Simulation summary

## freestanding (101)-oriented Hf₀.₅Zr₀.₅O₂ thin film 8 cation layers thick, cut from the ferroelectric orthorhombic Pca2_1 phase, polar axis c, Hf and Zr in alternate planes, with 1 × (O replaced by N on the positive face and O replaced by F on the negative face) per 37 Å² cell
r²SCAN+rVV10 results
remark: not checked against measurements
surface energy per unit area (mean of both faces, relative to the crystal and free HF and NH3 and H2O at 0 K): 2.16 J m⁻²
energy relative to the bulk monoclinic (P21/c) phase and free HF and NH3 and H2O at 0 K: 658.3 meV per cation
bulk energy difference ΔE, parent phase minus monoclinic (P21/c) phase: 38.7 meV per cation
energy change from the bare film (per pair of charges put on the faces, taking up HF and NH3 and giving off H2O, negative if favorable): -0.226 eV
vacuum level of the positively polarized surface relative to the negatively polarized surface: -0.63 eV
shift in bulk-based ionization potential from the bare-slab value (averaged over both surfaces): 0.46 eV

## diamond cubic elemental silicon (space group No. 227), zinc-zinc pair (Zn_Si–Zn_Si), charge 0, spin 1, about D3d symmetry, nucleus: Si with 4 Si at 2.35 to 2.36 Å, 5.87 Å from the atom with the most spin, mean of 12 alike
HSE results
remark: the ground state is unsure; probably depends on the cell's size; the isotropic part lacks core polarization
A_iso(²⁹Si): -0.10 MHz
²⁹Si dipolar hyperfine coupling T (A∥ = a_iso + 2T): -0.54 MHz